Calculated properties

| crystal | system | method | remark | spin-up minus spin-down s-electron count in the atomic PAW sphere [electrons] | α minus β p-electron population in the atom's PAW sphere [electrons] | spin-up minus spin-down d occupation in the atom's PAW sphere [electrons] |
|---|---|---|---|---|---|---|
| amorphous InGaZnO4 of low density (5.24 g/cm³) | In atom (neighbours O at 2.08, 2.09, 2.10, 2.16 and 2.34 Å; nearest metal Ga at 2.99 Å; 2.96 Å from the defect) at an O vacancy holding two H (charge +1; as two H on metals; the missing O was bonded to 2 Ga and 2 Zn; nearest metals Ga at 1.8 Å, Zn at 2.1 Å, Ga at 2.7 Å, Zn at 3.0 Å and Zn at 3.6 Å) | LAK on r2SCAN geometries | a learned potential made the glass; the structure isn't a minimum in HSE06; this form is never the stable one in HSE06 | -0.002 | -0.002 | 0.000 |